First-principles data

At the PET-OMAD-S (machine-learned potential) level, LuOF (R-3m) shows a V/N of 12.7 Å3/atom.